Computed values

α-PbO2-type TiO2 with 1 Bi for Ti and 1 Ta for Ti in 16 formula units, lowest arrangement found, stress-free, space group P1
functional: r2SCAN+rVV10
remark: not checked against measurements; the α-PbO2-type cell's phonons weren't tested
shortest lattice parameter: 4.602 angstrom
second-longest lattice constant: 4.952 angstrom
length of the longest cell axis: 5.547 angstrom
cell volume per formula unit: 31.60 Å³
largest deviation of an atom from its ideal position: 0.41 angstrom

Ti-site co-substituted α-PbO2-type TiO2 (1 La + 1 Sb, 16-f.u. cell), most stable configuration found, fully relaxed cell, P1 symmetry
functional: r2SCAN+rVV10
remark: not checked against measurements; the α-PbO2-type cell is partly reconstructed; the α-PbO2-type cell's phonons weren't tested
shortest lattice parameter: 4.617 angstrom
second-longest lattice constant: 4.968 angstrom
length of the longest cell axis: 5.549 angstrom
cell volume per formula unit: 31.81 Å³
largest deviation of an atom from its ideal position: 0.46 angstrom

scandium- and tungsten-doped TiO2 anatase (2 Sc and 1 W in place of titanium in 16 formula units), lowest-energy configuration found, relaxed to zero stress, space group P-4m2
functional: r2SCAN+rVV10
remark: not checked against measurements
shortest lattice parameter: 3.802 angstrom
second-longest lattice constant: 3.802 angstrom
length of the longest cell axis: 9.651 angstrom
cell volume per formula unit: 34.87 Å³
largest deviation of an atom from its ideal position: 0.13 angstrom

scandium- and phosphorus-doped TiO2 anatase (1 Sc and 1 P in place of titanium in 16 formula units), most stable configuration found, fully relaxed cell, P1 symmetry
functional: r2SCAN+rVV10
remark: not checked against measurements
shortest lattice parameter: 3.708 angstrom
second-longest lattice constant: 3.832 angstrom
length of the longest cell axis: 9.686 angstrom
cell volume per formula unit: 34.41 Å³
largest deviation of an atom from its ideal position: 0.60 angstrom